{"compound": "AsKLi2", "space_group": "Pmmn, No. 59", "method": "DFT (PBEsol)", "atomic volume [Å³/atom]": 22.8}
{"compound": "SrPbCl4", "space_group": "R-3m", "system": "1 + 1 superlattice", "method": "DFT (PBEsol)", "orientationally averaged electronic relative permittivity ε_r,∞": 3.871, "average κ_L at 300 K [W/(m·K)]": 1.056, "in-plane (⊥ c) lattice thermal conductivity at 300 K [W/(m·K)]": 1.087, "c-axis lattice thermal conductivity at 300 K [W/(m·K)]": 0.996, "Tr(κ_L)/3 at 300 K with zero isotopic mass variance [W/(m·K)]": 1.058, "direction-averaged n(0)": 1.968}
{"compound": "AlIn2P3", "space_group": "P-3m1, No. 164", "method": "r2SCAN meta-GGA", "calculated band gap [eV]": 0.00}
{"compound": "ZnPbSn2P3Sb", "space_group": "P1", "method": "PET-OMAD-S (machine-learned potential)", "B_0 [GPa]": 42}